{"compound": "Zn5Pb3Si4", "space_group": "P-43m", "method": "WC", "formation enthalpy [eV per atom]": 0.34}
{"compound": "SrCaCo4N4", "space_group": "I422", "method": "DFT (r2SCAN)", "formation enthalpy [eV per atom]": -0.33}
{"compound": "YTa3N6", "space_group": "P21/m", "method": "DFT-PBEsol", "formation enthalpy [eV per atom]": -1.29}
{"compound": "Te2As2Se", "space_group": "R-3m", "method": "LAK", "remark": "doubtful: it includes the strain energy of another functional's geometry", "formation enthalpy [eV per atom]": 0.12}
{"compound": "Pt2SSe3", "space_group": "Pm", "method": "PET-MAD-S 1.6 (machine-learned potential)", "remark": "doubtful: it includes the strain energy of another functional's geometry", "formation enthalpy [eV per atom]": -0.45}
{"compound": "RbCrCl3", "space_group": "C2/c", "method": "r2SCAN+rVV10", "remark": "not the ground state", "formation enthalpy [eV per atom]": -1.83}
{"compound": "Mg4IrPdIn2", "space_group": "P-6m2", "method": "DFT-PBEsol", "formation enthalpy [eV per atom]": -0.36}
{"compound": "Ba2BiSbO6", "space_group": "C2/m", "method": "rSCAN", "remark": "doubtful: it includes the strain energy of another functional's geometry", "formation enthalpy [eV per atom]": -2.30}
{"compound": "Te4BiAs3Cl4", "space_group": "Cm", "method": "PET-MAD-S 1.6+D3(BJ) (machine-learned potential)", "formation enthalpy [eV per atom]": -0.48}
{"compound": "CdZn3Se3Te", "space_group": "P3m1", "method": "PET-OMat-S (machine-learned potential)", "formation enthalpy [eV per atom]": -0.58}
{"compound": "LaScPd2Ga2", "space_group": "P-3m1", "method": "DFT-PBEsol", "formation enthalpy [eV per atom]": -0.86}
{"compound": "Co3NiB4", "space_group": "Cm", "method": "RPA@r2SCAN", "formation enthalpy [eV per atom]": -0.21}
{"compound": "Ag2SnSe2Te", "space_group": "Cmc21", "method": "DFT-PBEsol", "formation enthalpy [eV per atom]": -0.14}
{"compound": "Y2Sc4InGaC2", "space_group": "I4/mmm", "method": "DFT-PBEsol", "formation enthalpy [eV per atom]": -0.64}
{"compound": "CaYIr2Ga", "space_group": "Imm2", "method": "DFT (LDA)", "remark": "doubtful: it includes the strain energy of another functional's geometry", "formation enthalpy [eV per atom]": -0.72}
{"compound": "TaVGe", "space_group": "Pnma", "method": "DFT (r2SCAN)", "formation enthalpy [eV per atom]": -0.47}
{"compound": "Ba6Se3S2", "space_group": "C2", "method": "PET-OMAD-S (machine-learned potential)", "formation enthalpy [eV per atom]": -1.84}
{"compound": "La2IrPd", "space_group": "Fm-3m", "method": "DFT (LDA)", "remark": "doubtful: it includes the strain energy of another functional's geometry", "formation enthalpy [eV per atom]": -0.64}
{"compound": "tetragonal Cs2AgF4", "method": "r2SCAN+SOC", "remark": "doubtful: it includes the strain energy of another functional's geometry", "formation enthalpy [eV per atom]": -2.30}
{"compound": "GaAl2Sb3", "space_group": "Cc", "method": "r2SCAN+D4", "remark": "doubtful: it includes the strain energy of another functional's geometry", "formation enthalpy [eV per atom]": -0.22}
{"compound": "MgZn4Se4Te", "space_group": "Imm2", "method": "DFT (r2SCAN)", "formation enthalpy [eV per atom]": -0.90}
{"compound": "Sr4CdInAg8Ga6", "space_group": "I-42m", "method": "OFR2", "remark": "doubtful: it includes the strain energy of another functional's geometry", "formation enthalpy [eV per atom]": -0.30}
{"compound": "In4Au8BiSb3", "space_group": "Fmm2", "method": "DFT (r2SCAN)", "formation enthalpy [eV per atom]": -0.15}
{"compound": "PdNiCuIn2", "space_group": "P3m1", "method": "MACE-MPA-0 (machine-learned potential)", "formation enthalpy [eV per atom]": -0.16}